DFT results

Ga2IrNi3 [P2/m, #10] by r2SCAN -> formation enthalpy -0.26 eV atom⁻¹
NiO6RhTe [P42nm, #102] by r2SCAN+U -> principal EFG component V_zz at the Te site 3.39 ×10²¹ V/m², EFG asymmetry parameter η at the Te site 0.26
Al6C3N2 [R-3m, #166] by r2SCAN -> optical absorption per unit volume of a small spherical particle in water between 400 and 700 nm 1.3 μm²/μm³, optical absorption per unit volume of a small spherical particle in water between 700 and 1350 nm 0.28 μm²/μm³
Fe2NZr6 [P21/c, #14] by r2SCAN -> formation enthalpy -0.43 eV atom⁻¹